Computed values

single V atom on freestanding graphene with a four-atom vacancy (one C atom and its three neighbours missing), landing site, 68 atoms in the sheet supercell by r2SCAN+rVV10 → Φ (atom side) 4.52 eV
the reaction Mo((CH3)3CN)2(N(CH3)2)2(NH3)* → Mo((CH3)3CN)2(N(CH3)2)(NH3)* + N(CH3)2* on Mo/N-terminated β-Mo2N(001) by harmonic transition-state theory on optB88-vdW//rev-vdW-DF2 (remark: the same calculation in rev-vdW-DF2 missed its lab check on barriers; the program warned about an electronic state) → lg(k_fwd/s⁻¹) at 200 °C 5.9, lg(k_fwd/s⁻¹) at 300 °C 7.2, lg(k_fwd/s⁻¹) at 400 °C 8.1, log₁₀(k_−1/s⁻¹), reverse step, per site with θ = 1 for each reacting adsorbate, T = 300 °C 1.0
SiH2Cl2 adsorbed on the hydroxylated monoclinic ZrO2 (-111) surface (4.5 bridging OH/nm²), undissociated, 0.75 molecules/nm² by r2SCAN+rVV10 (remark: at best metastable, as a reacted form is lower in r2SCAN+rVV10; a bond of the surface opens) → surface deformation energy 1.29 eV, E(adsorbate in adsorbed geometry) − E(relaxed free adsorbate) 2.53 eV, interaction term of the adsorption energy, with adsorbate and surface in their deformed geometries -5.67 eV, nonlocal vdW term of the adsorption energy -0.39 eV, zero-point vibrational energy difference upon adsorption 0.06 eV, maximum adsorbate vibrational wavenumber (harmonic approximation) 1977 cm-1
gaseous CF2Cl, name: chlorodifluoromethyl radical by PBE0-D3(BJ)//ωB97X-D3(BJ) (remark: not checked against measurements) → IE_v 10.11 eV, vertical electron affinity (VEA) 0.45 eV, E(neutral) − E(anion) at the anion's equilibrium geometry 3.41 eV